crystal; space group; theory; result
GaAu₃Ag; P2₁/m, #11; r2SCAN meta-GGA; "avg. Bader charge (Ag) 0.18 e; avg. Bader charge (Au) -0.29 e; avg. Bader charge (Ga) 0.69 e"
NiPrB₄; I4/mmm, #139; r2SCAN meta-GGA; "avg. Bader charge (Pr) 1.72 e; avg. Bader charge (Ni) -0.07 e; avg. Bader charge (B) -0.41 e"